Computed values

GFN1-xTB (tight binding) predicts that Ti4Se5 (I4/m) has a bulk modulus of 64 GPa.
HISS predicts that Na2HgSiSe4 (I-42m) has a bulk modulus of 36 GPa.
PET-OMAD-S (machine-learned potential) predicts that Ti2GaSb3 (P-4m2) has a bulk modulus of 97 GPa.
MACE-MPA-0 (machine-learned potential) predicts that Ce3FeN (Pm-3m) (remark: not the ground state) has a bulk modulus of 67 GPa.
PBEsol predicts that MnNi5 (P4/mmm) (remark: not the ground state) has a bulk modulus of 201 GPa.
PBEsol predicts that Al2Se3 (Imm2) has a bulk modulus of 31 GPa.
PET-OMat-S (machine-learned potential) predicts that Al6BAs7 (R3m) has a bulk modulus of 71 GPa.
SevenNet-l3i5 (machine-learned potential) gives Ti3W5 (C2) a bulk modulus of 203 GPa.
HSE06 predicts that Ta3PtN (Pm-3m) has a bulk modulus of 280 GPa.
HSE06 gives BaAu2Ga2 (I4/mmm) a bulk modulus of 56 GPa.
PBEsol predicts that GeTiO4 (P2/c) has a bulk modulus of 233 GPa.
PET-OMAD-S (machine-learned potential) gives Au2CuAl (P4/mmm) a bulk modulus of 141 GPa.